Computed values

r2SCAN+rVV10 gives C<sub>8</sub>H<sub>12</sub>Cl<sub>2</sub>N<sub>4</sub>Zn (space group No. 2) a formation energy per atom of -0.24 eV/atom.
r²SCAN predicts that IrPd<sub>4</sub>Pt<sub>4</sub> (space group No. 139) has a magnitude of the Ir spin magnetic moment with spin-orbit coupling of 0.32 μ_B, a magnitude of the Pd spin magnetic moment with spin-orbit coupling of 0.15 μ_B, a magnitude of the Pt spin magnetic moment with spin-orbit coupling of 0.14 μ_B and a total spin magnetization with SOC of 1.44 μB per formula unit.
r2SCAN shifted to the HSE06 gap gives CaAl<sub>2</sub>SiO<sub>6</sub> (space group No. 5) a n (λ = 589 nm, E at 24° to a) of 1.69, a n<sub>b</sub>(589 nm) of 1.70 and a refractive index (589 nm, 40° from c) of 1.72. When CaAl2SiO6 (clinopyroxene, C2/c) is measured, the refractive index is 1.71 (at 589 nm, least principal value).
r²SCAN gives Fr<sub>2</sub>PdF<sub>5</sub> (space group No. 123) a formation energy per atom of -2.33 eV/atom.